Calculated properties

At the rev-vdW-DF2 level, CH₂NH adsorbed on the (100) facet of NiAl with Al as the terminating layer (remark: this method missed its lab check on binding energies) shows a ΔG of adsorption at 200 °C and a pressure of 10 Pa, harmonic adsorbate model of -1.49 eV, a ΔG of adsorption at 300 °C and a pressure of 10 Pa, harmonic adsorbate model of -1.21 eV and a ΔG of adsorption at 400 °C and a pressure of 10 Pa, harmonic adsorbate model of -0.94 eV.